{"formula": "cadmium ferrite (CdFe₂O₄)", "xc": "r2SCAN", "formation energy [eV per atom]": -1.52, "measured": "formation enthalpy -1069.8 kJ/mol"}
{"formula": "NaYCu₂O₄", "sg": "Cmmm, orthorhombic", "xc": "r²SCAN+rVV10", "volume [Å³ per atom]": 11.3}
{"formula": "LiBiO₂", "sg": "Ibam, orthorhombic", "xc": "r2SCAN", "formation energy [eV per atom]": -1.60}
{"formula": "NbSb", "sg": "P63/mmc", "xc": "r2SCAN", "density [g/cm³]": 8.42, "cohesive energy [eV/atom]": 4.69, "states at Fermi level [per eV per atom]": 0.417}